## B1 Ga5 P6 in P3m1, Si_{P} defect (site 3 of 6), 1 in 18
SevenNet-l3i5 (machine-learned potential) results
substitution energy: 1.4 eV